Calculated properties

At the DFT (r2SCAN) level, Co8MoNb2Ta (P3m1) (P = 5 GPa) (remark: doubtful) shows an atomic volume of 12.5 Å³/atom.